Q: What does DFT (r2SCAN) give for SrTiSi2O7 in Cmcm, orthorhombic (at 600 K)?
A: The a-axis lattice thermal conductivity is 3.0 W m-1 K-1, the lattice thermal conductivity along the b axis is 1.4 W m-1 K-1 and the LTC along the c-axis is 3.2 W m-1 K-1.